Mo4S3Se5 (P3m1), neutral S vacancy (site 1 of 3), 36-atom cell, from the pure elements / DFT (LDA) (remark: doubtful: it includes the strain energy of another functional's geometry) / formation energy 4.02 eV
fcc Ir (Fm-3m), (111) surface, 6.7 Å film / DFT (LDA) / electronic DOS in a window of about ±0.2 eV centered on the Fermi energy 1.355 states/eV per atom
orthorhombic TiTaSi4 (Amm2, orthorhombic) / DFT-r2SCAN / electronic DOS in a window of about ±0.2 eV centered on the Fermi energy 0.404 states/eV per atom
monoclinic GeSi2N4 (Pm, monoclinic), V_N^× defect (site 7 of 8), 28-atom simulation cell / DFT-HSE06 (remark: doubtful) / net spin magnetisation per cell 0.000 μB / maximum spin magnetic moment on a single atom 0.000 μB
trigonal Ga3P2Sb (P3m1, trigonal), (11-20) surface, 8.0 Å thick film / DFT-PBEsol / surface energy γ 0.60 J/m²
monoclinic CaY2TeSe3 (Pm, monoclinic) / revPBE (remark: doubtful: it includes the strain energy of another functional's geometry) / heat of formation -1.77 eV per atom
trigonal ZnSiN2 (P3m1, trigonal), (11-20) surface, 9.2 Å thick film / HSE06@PBE / calculated bandgap energy 2.42 eV
cubic Cs4Sn3PbI12 (Im-3m, cubic) / DFT-PBEsol / directional harmonic mean hole mass ⟨1/m_h*⟩⁻¹ 0.039 m_0